{"formula": "NV⁻ in 3C-SiC with back Sn+Sn+Sn at (−0.3, −0.3, −2)% strain", "xc": "r2SCAN hyperfine tensor", "dipolar coupling b of ¹³C at C1 [MHz]": 22.7}